Simulation summary

At the r²SCAN+U+rVV10 level, NbTi4O8 (space group Cm) (remark: the magnetic order is undecided) shows a site magnetic moment (max.) of 0.73 μ_B, a μ_0M_s of 0.08 T and an absolute spin polarisation at the Fermi level of 89 %.

According to DFT (r2SCAN), Ga5Ag12Ca2(11-20) surface (space group R-3m) (remark: on the Ca2Ag2Ga3 side of (11−20), N next to Ca, H to Ag) has a r2SCAN final-state (FS) energy of NH3 split into neighbouring adsorbates of -1.17 eV.

According to DFT (r2SCAN), Cd3Au2 (space group R-3m) has a V/N of 19.4 Å³ per atom.

According to DFT (r2SCAN), the (111) surface of Cu7Ge (space group Fm-3m) has a r²SCAN adsorption energy of F of -0.401 eV.

According to hybrid DFT (HSE06), ZnMnSi2O6 (space group C2/c) has a calculated minimum direct band gap of 4.10 eV.

At the DFT (r2SCAN) level, Au4Mg5Ge (space group P4/mmm) shows a magnetization M of 0.00 Bohr magnetons per atom.

At the DFT (r2SCAN) level, MoAlO4 (space group Cmmm) shows a site magnetic moment (max.) of 0.31 μ_B, a μ_0M_s of 0.00 T and an energy of the lowest non-ferromagnetic order relative to the ferromagnetic state of -31 meV per magnetic atom.

At the DFT (r2SCAN) level, Zn6Nb7(20-25) surface (space group R-3m) shows a work function Φ of 4.15 eV.